Computed values

Q: What does optB88-vdW//rev-vdW-DF2 give for the elementary step CH<sub>3</sub>CH<sub>2</sub>OH* + Cl* ⟶ CH<sub>3</sub>CH<sub>2</sub>O* + HCl* on Cl-precovered Rh(111) at 6.0 Cl per nm² (simulation cell of 1.01 nm² in the surface plane) (remark: not checked against measurements)?
A: The ΔE<sub>r</sub> (each adsorbed species calculated separately) is 0.98 eV.

Task: estimate the rev-vdW-DF2 result for the formation of surface-bound Ta(N(CH<sub>3</sub>)<sub>2</sub>)2 and N(CH<sub>3</sub>)<sub>2</sub> fragments from adsorbed Ta(N(CH<sub>3</sub>)<sub>2</sub>)3 on the (10-12) face of TaSi<sub>2</sub> terminated by Si atoms (remark: this method puts whole depositions too far uphill).
Answer: ΔE<sub>r</sub> (each adsorbed species calculated separately) -0.36 eV

Q: What does r2SCAN+rVV10//rev-vdW-DF2 give for the reaction BC* → B* + C* on Si-terminated C54-TiSi2(111) (remark: not checked against measurements; the surface itself rearranges)?
A: The ΔE<sub>r</sub> (each adsorbed species calculated separately) is 0.40 eV.

Task: estimate the rev-vdW-DF2 result for CH<sub>3</sub>CCH(a) → CH<sub>2</sub>CCH(a) + H(a) on the Mo(110) facet (remark: not checked against measurements).
Answer: ΔE<sub>r</sub> (each adsorbed species calculated separately) 0.11 eV

Q: What does optB88-vdW//rev-vdW-DF2 give for the reaction Ir(Me-amd)(CO)2* + H* → Ir(CO)2* + HMe-amd* on Si-terminated IrSi(011) (axes b < a < c) (HMe-amd: N,N'-dimethylacetamidine, Me-amd: N,N'-dimethylacetamidinate) (remark: this method puts whole depositions too far uphill)?
A: The ΔE<sub>r</sub> (each adsorbed species calculated separately) is -0.73 eV.

Task: estimate the rev-vdW-DF2 result for the splitting of COOH* into CO* and OH* on the NiSi<sub>2</sub>(111) surface with silicon as the outermost layer (remark: not checked against measurements).
Answer: ΔE<sub>r</sub> (each adsorbed species calculated separately) -0.35 eV

Task: estimate the rev-vdW-DF2 on r2SCAN+rVV10 geometries result for the reaction Hf-O + HF → Hf-F + H-O of one molecule with one Hf-O bond in amorphous phase of HfO<sub>2</sub> (single reaction site picked for a low TS: breaking bond 2.08 Å, first shell of attacked Hf 6 O, first shell of leaving O 3 Hf, angles to the bond at leaving atom 106° and 147°) (remark: the same calculation in r2SCAN+rVV10 missed its lab check on reaction energies; a learned potential made the glass; other bonds change too; the search is unsure in glasses with a metal; the molecule falls apart with no barrier; the attacked bond doesn't fully break).
Answer: energy of reaction from the separated gas molecule and glass, negative when energetically favored -0.83 eV

Q: What does optB88-vdW//r2SCAN+rVV10 give for the reaction SiMe3Cl → SiC3H9* + Cl* (SiMe3Cl = chlorotrimethylsilane) on clean TiN(100) (lateral cell area: 1.16 nm²) (remark: not checked against measurements)?
A: The reaction energy with the products still adsorbed and the surface annealed, referenced to the separated reactants is -1.28 eV.

Q: What does HSE06-D3(BJ)//r2SCAN+rVV10 give for the reaction Mo(CO)6 → Mo(CO)5* + CO at a full inhibitor layer of HCOOH (bound by HCOOH + NH2* → CHO2* + NH3; 4.3 per nm²) on a-Si<sub>3</sub>N<sub>4</sub> surface bearing 4.3 NH<sub>2</sub> groups and 4.3 NH groups per nm² (lateral cell area: 1.16 nm²) (remark: not checked against measurements; its edge-sharing tetrahedra may be unusually reactive; one patch of a glass that a learned potential made; the slab has a lower form)?
A: The final-state energy with products adsorbed, relative to reactants at infinite separation is 0.37 eV.

Q: What does rev-vdW-DF2 give for the reaction Ti(N(CH3)2)2(Cp)* → Ti(N(CH3)2)(Cp)* + N(CH3)2* on Si-terminated TiSi(210) (axes b < c < a) (remark: this method puts whole depositions too far uphill)?
A: The ΔE<sub>r</sub> (each adsorbed species calculated separately) is -0.16 eV.

Task: estimate the r2SCAN+rVV10 result for the reaction Si-H* + Hf(MeCp)2Me(OMe) → Si-Hf(MeCp)2(OMe)* + CH4 (Hf(MeCp)2Me(OMe) = methoxo(methyl)bis(methylcyclopentadienyl)hafnium) on Si(100)-(2×1):H with one H per dimer atom (lateral cell area: 1.18 nm²) (remark: not checked against measurements).
Answer: net reaction energy with reactants and products at infinite separation -1.05 eV

Q: What does optB88-vdW//r2SCAN+rVV10 give for the reaction AlMe3 → AlC2H6* + CH3* (AlMe3 = trimethylaluminium) on amorphous SiO2 with 4.1 OH per nm² (1.45 nm² cell) (remark: not checked against measurements; one patch of a glass that a learned potential made; the slab has a lower form)?
A: The final-state energy with products adsorbed, relative to reactants at infinite separation is -2.67 eV.

Q: What does RPBE//rev-vdW-DF2 give for the reaction chain-C6* → 2 CCC* on Ni-terminated δ-Ni2Si(100) (axes b < a < c) (chain-C6: a chain of bare carbon atoms) (remark: not checked against measurements)?
A: The ΔE<sub>r</sub> (each adsorbed species calculated separately) is 1.26 eV.

Task: estimate the RPBE//rev-vdW-DF2 result for the reaction CH3CC(O)CHC* → CH3C* + CCHCO* on Ru(0001) (remark: not checked against measurements).
Answer: ΔE<sub>r</sub> (each adsorbed species calculated separately) -0.71 eV

Task: estimate the optB88-vdW//r2SCAN+rVV10 result for the reaction Ta(NMe2)5 → Ta(NMe2)4* + NMe2* (Ta(NMe2)5 = pentakis(dimethylamido)tantalum) at a full inhibitor layer of (dimethylamino)trimethylsilane (bound by SiMe3(NMe2) → SiC5H14N* + ½ H2; 2.0 per nm²) on bare W(110) (1.48 nm² cell) (remark: not checked against measurements; a product has no bond to the surface, and might desorb; the inhibitors move aside, over an unknown barrier).
Answer: final-state energy with products adsorbed, relative to reactants at infinite separation 0.36 eV

Task: estimate the HSE06-D3(BJ)//r2SCAN+rVV10 result for the reaction O-H* + WF6 → O-WF5* + HF (first ligand exchange) on hydroxylated monoclinic ZrO2(-111), with 4.5 bridging OH per nm² (periodic cell with a 1.33 nm² cross section) (remark: not checked against measurements; other bonds change too).
Answer: reaction energy after byproduct desorption, relative to the separated reactants -2.72 eV, pre-desorption reaction energy E<sub>rxn</sub> (vs. separated reactants) -3.28 eV and desorption energy of the gas-phase product 0.56 eV